DFT results

compound; space group; method; result
Zr3Zn2Ga4 intermetallic; C2/m; r²SCAN; "⟨V_Bader⟩(Zr) 15.6 Å³; ⟨V_Bader⟩(Zn) 16.1 Å³; ⟨V_Bader⟩(Ga) 18.9 Å³"
potassium thallium manganese bromide K4TlMn3Br12; Im-3m; r2SCAN+U+rVV10; "⟨V_Bader⟩(K) 25.6 Å³; ⟨V_Bader⟩(Tl) 22.4 Å³; ⟨V_Bader⟩(Mn) 11.8 Å³; ⟨V_Bader⟩(Br) 39.3 Å³"
Sc4PdPt3 intermetallic; P4/mmm; r²SCAN; "⟨V_Bader⟩(Sc) 10.2 Å³; ⟨V_Bader⟩(Pd) 22.9 Å³; ⟨V_Bader⟩(Pt) 26.0 Å³"
Nb2Ru3Ga intermetallic; Cmmm; r²SCAN; "⟨V_Bader⟩(Nb) 12.6 Å³; ⟨V_Bader⟩(Ru) 17.5 Å³; ⟨V_Bader⟩(Ga) 12.2 Å³"
Ca5Cu2In intermetallic; I4/mcm; r²SCAN; "⟨V_Bader⟩(Ca) 17.7 Å³; ⟨V_Bader⟩(Cu) 37.2 Å³; ⟨V_Bader⟩(In) 67.0 Å³"
C15H13N3O5; P-1; r2SCAN+rVV10; "⟨V_Bader⟩(C) 10.2 Å³; ⟨V_Bader⟩(H) 4.9 Å³; ⟨V_Bader⟩(O) 15.4 Å³; ⟨V_Bader⟩(N) 10.6 Å³"
pentacopper silicide; Amm2; r²SCAN; "⟨V_Bader⟩(Cu) 11.3 Å³; ⟨V_Bader⟩(Si) 12.9 Å³"
TiNbGa6 intermetallic; P4/mmm; r²SCAN; "⟨V_Bader⟩(Ti) 11.1 Å³; ⟨V_Bader⟩(Nb) 15.7 Å³; ⟨V_Bader⟩(Ga) 16.3 Å³"
Pd4Zn5Al intermetallic; C2/m; r²SCAN; "⟨V_Bader⟩(Pd) 18.1 Å³; ⟨V_Bader⟩(Zn) 12.1 Å³; ⟨V_Bader⟩(Al) 7.1 Å³"
HfTiIr; Imma; r²SCAN; "⟨V_Bader⟩(Hf) 15.3 Å³; ⟨V_Bader⟩(Ti) 11.7 Å³; ⟨V_Bader⟩(Ir) 24.5 Å³"
CaTi4O9; P4/n; r²SCAN; "⟨V_Bader⟩(Ca) 11.4 Å³; ⟨V_Bader⟩(Ti) 7.8 Å³; ⟨V_Bader⟩(O) 14.2 Å³"
aluminum selenate; R-3; r²SCAN; "⟨V_Bader⟩(Al) 3.2 Å³; ⟨V_Bader⟩(Se) 7.8 Å³; ⟨V_Bader⟩(O) 15.4 Å³"